Task: estimate the r2SCAN meta-GGA result for LiTaO2 (P6_3/mmc, #194).
Answer: directional harmonic mean hole mass ⟨1/m_h*⟩⁻¹ 0.670 m_0